Simulation summary

When ZrO2:La (Pca2₁, 6.25% cation-site substitution, 1.56% of O sites vacant for charge balance) ((111) epitaxial film, +1% biaxial strain, alloy modeled by one Zr30La2O63 SQS) is calculated with r²SCAN+rVV10, the mean polar shift of the anions from ideal fluorite positions is 0.264 angstrom. When Hf0.75Zr0.25O2:La (Pca2₁, 12.5% cation-site substitution, 3.12% of O sites vacant for charge balance) (relaxed lattice parameters and positions (zero stress), one Hf21Zr7La4O62 SQS, no configurational averaging) is calculated with r²SCAN+rVV10, the mean polar shift of the anions from ideal fluorite positions is 0.230 angstrom.